Simulation summary

With DFT-LDA, we obtain for the point defect Au$_\text{Ag}$ (next to 12 Ag) in LiAg$_{7}$ intermetallic in No. 225 (1 in 28) an electronic DOS in a window of about ±0.4 eV centered on the Fermi energy of 0.282 states/eV per atom.